Task: estimate the r2SCAN on r2SCAN+rVV10 geometries result for a C atom (in C6H17HfN2O; bonded to 2 H, N and C; one of 2 alike) of the adsorbed product of the step O-Hf(NEtMe)3* + H2O → O-Hf(NEtMe)2(OH)* + HNEtMe (earlier: Hf(NEtMe)4 binds at O-H and loses NEtMe as HNEtMe) on OH-terminated α-cristobalite SiO2(101) bearing 4.9 single Si–OH groups per square nanometer (adsorbate coverage of 0.61 per nm²) (remark: the product may have lower forms).
Answer: ground-state QTAIM charge of C 0.38 e, QTAIM charge of C in the presence of the core hole, including the hole's charge -0.72 e, change in adsorbate Bader electron population from the ground state to the core-hole state (overestimates electron transfer) 0.07 and highest minus lowest initial-state C 1s core-level shift (CLS) among like atoms 0.12 eV

Task: estimate the r2SCAN on r2SCAN+rVV10 geometries result for a C atom (bonded to H, 2 C and Zr; one of 5 alike) of intact adsorbed ZrCp(NMe2)3 on Ru(0001) with one hcp-bound O atom per four top-layer Ru atoms (2×2 periodicity) (adsorbate coverage of 0.99 per nm²).
Answer: ground-state QTAIM charge of C -0.15 e, QTAIM charge of C in the presence of the core hole, including the hole's charge -1.29 e, change in adsorbate Bader electron population from the ground state to the core-hole state (overestimates electron transfer) 0.60 and highest minus lowest initial-state C 1s core-level shift (CLS) among like atoms 0.09 eV

Q: What does r2SCAN on r2SCAN+rVV10 geometries give for a C atom (in C5HF6O2; bonded to O and 2 C; one of 2 alike) of reacted hexafluoroacetylacetone (enol) (split into C5HF6O2 (on Mo) and H (on O)) on p(2×1)-O/Mo(110) (0.5 ML, threefold hollow) (adsorbate coverage of 0.89 per nm²) (remark: other products may be lower)?
A: The ground-state QTAIM charge of C is 0.53 e, the QTAIM charge of C in the presence of the core hole, including the hole's charge is -0.55 e and the change in adsorbate Bader electron population from the ground state to the core-hole state (overestimates electron transfer) is 0.86.

Q: What does r2SCAN on r2SCAN+rVV10 geometries give for a C atom (bonded to O and Mo, and to O of the surface) of intact adsorbed Mo(CO)6 on hydroxyl-covered monoclinic HfO2(-111) with OH densities of 2.3 nm⁻² (terminal) and 2.3 nm⁻² (bridging) (adsorbate coverage of 0.76 per nm²) (remark: a bond of the surface opens)?
A: The ground-state QTAIM charge of C is 1.22 e.

Task: estimate the r2SCAN on r2SCAN+rVV10 geometries result for a C atom (in C7H14HfN3; bonded to H, 2 C and Hf; one of 5 alike) of the adsorbed product of the step N-Hf(C5H5)(NMe2)2* + N2H4 → N-Hf(C5H5)(NMe2)(NHNH2)* + HNMe2 (earlier: HfCp(NMe2)3 binds at N-H and loses NMe2 as HNMe2) on (0001) surface of β-Si3N4 with NH2 and NH coverages of 6.0 and 6.0 nm⁻² (adsorbate coverage of 0.67 per nm²) (remark: the product may have lower forms).
Answer: ground-state QTAIM charge of C -0.15 e, QTAIM charge of C in the presence of the core hole, including the hole's charge -1.26 e, change in adsorbate Bader electron population from the ground state to the core-hole state (overestimates electron transfer) 0.14 and highest minus lowest initial-state C 1s core-level shift (CLS) among like atoms 0.13 eV

Q: What does r2SCAN on r2SCAN+rVV10 geometries give for a C atom (bonded to 3 H and C) of intact adsorbed BuNH2 on Cl-covered Si(100)-p(2×1) with all dimers doubly occupied (one Cl per dimer Si) (adsorbate coverage of 0.85 per nm²)?
A: The ground-state QTAIM charge of C is 0.00 e, the QTAIM charge of C in the presence of the core hole, including the hole's charge is -1.08 e and the change in adsorbate Bader electron population from the ground state to the core-hole state (overestimates electron transfer) is 0.08.

Task: estimate the r2SCAN on r2SCAN+rVV10 geometries result for a C atom (bonded to H, N and C; one of 2 alike) of intact adsorbed pyridine on (-111)-oriented monoclinic ZrO2 after surface hydroxylation (4.5 × 10¹⁴ OH/cm² in bridging sites) (adsorbate coverage of 0.75 per nm²).
Answer: ground-state QTAIM charge of C 0.50 e, QTAIM charge of C in the presence of the core hole, including the hole's charge -0.72 e, change in adsorbate Bader electron population from the ground state to the core-hole state (overestimates electron transfer) 0.13 and highest minus lowest initial-state C 1s core-level shift (CLS) among like atoms 0.17 eV

Q: What does r2SCAN on r2SCAN+rVV10 geometries give for a C atom (bonded to 3 H and Ga; C-Ga 2.00 Å) of intact adsorbed GaMe3 on clean (111) surface of iridium (adsorbate coverage of 0.98 per nm²) (remark: at best metastable, as a reacted form is lower)?
A: The ground-state QTAIM charge of C is -0.45 e, the QTAIM charge of C in the presence of the core hole, including the hole's charge is -1.30 e and the change in adsorbate Bader electron population from the ground state to the core-hole state (overestimates electron transfer) is 0.42.